InGaSbAlAs4 (I-4, #82) was studied in LAK (remark: doubtful: it includes the strain energy of another functional's geometry), where its formation energy referenced to the I-4 phases of InGa2AlAs4 and InSb2AlAs4 equals 49.31 meV atom⁻¹.